- BaNiSnGe2 in #107, Ag_Ni defect, 1 in every 5 substituted: PET-OMat-S (machine-learned potential) substitution energy 0.2 eV
- Zr5RuSb3 in #193, Ge_Sb defect, 1 in every 12 substituted: rev-vdW-DF2 (remark: doubtful: it includes the strain energy of another functional's geometry) substitution energy -0.3 eV
- NaLiRaSnSe4 in #82: hybrid DFT (HSE06) m_h* (harmonic average over directions) 1.098 m0, mixing enthalpy with respect to I-42m Li2RaSnSe4 and I-42m Na2RaSnSe4 -8.662 meV atom⁻¹
- FrLiMgTe2 in #119: PET-MAD-S 1.6 (machine-learned potential) elastic tensor component C44 12.30 GPa, Poisson's ratio (Hill) 0.210, longitudinal sound speed in the polycrystalline material 2.762 km s⁻¹, polycrystalline shear wave velocity 1.674 km s⁻¹, Θ_D (elastic) 168.8 K
- (100) BaPtPdIn2 surface in #129, 4.7 Å thick film: MS0 vacuum work function 2.8 eV
- (11-20) LiSrZnF6 surface in #149, 5.1 Å thick film: hybrid DFT (HSE06) vacuum work function 9.5 eV
- TaMoCuAl8 in #8, neutral Cu_Al defect (next to 7 Al, 3 Cu and 2 Mo), vs. pure elements, 33 atoms/cell: hybrid DFT (HSE06) (remark: doubtful: it includes the strain energy of another functional's geometry) E_f 0.5 eV
- Ca3Pt2Ge3 in #11, neutral V_Ge defect (9-fold site), 32-site supercell: DFT (LDA) average DOS within approximately ±0.4 eV of the Fermi level 0.507 states/eV per atom
- SnPtS2Te2 in #44: optB88-vdW average DOS within approximately ±0.4 eV of the Fermi level 0.193 states/eV per atom
- Na2MnGeO4 in #7, Sb_Mn defect, 1 in every 4 substituted: hybrid DFT (HSE06) calculated widest gap in the density of states around E_F 2.375 eV, calculated occupied-unoccupied gap 1.039 eV, total spin moment per cell 16 μ_B, highest spin magnetic moment among all atomic sites 4.264 μ_B
- TaWMo2P4 in P3m1, C substituting for P (next to 3 Mo and 3 Ta), 1 in 16: DFT-PBEsol average DOS within approximately ±0.4 eV of the Fermi level 0.384 states/eV per atom
- Ni3Al in #59: EAM (force field) cell volume per atom 11 Å^3/atom
- Ti3Pt in Pm-3n, Cd substituting for Ti, 1 in 24: DFT (r2SCAN) unit-cell parameter a 5.033 Å, average distance from the dopant site to its 14 nearest neighbors 2.959 Å, volume change per atom 0.644 %
- α-GeTe in #160, Be_Ge defect, 1 in every 16 substituted: MACE-MPA-0 (machine-learned potential) substitution energy 0.3 eV
- MnTa2S6 in #12, two-dimensional crystal, layer count 1: DFT (LDA) magnetic moment 0.1 μ_B/atom
- (11-20) YRhAl4Ge2 surface in #166, 8.2 Å thick film: hybrid DFT (HSE06) (remark: doubtful: it includes the strain energy of another functional's geometry) surface energy γ 1.3 J m⁻²